Simulation summary

Task: estimate the rev-vdW-DF2 result for atomic Cl on the Al/Ir-terminated IrAl(110) surface (2.0 Cl atoms/nm², most stable site).
Answer: ν$_{min}$(Cl) (lowest of 3 modes, fixed host) 38 cm⁻¹, Cl vib. freq. (fixed host, 2nd highest of 3 modes) 115 cm⁻¹ and vibrational wavenumber of Cl in the frozen host (highest of its three modes) 228 cm⁻¹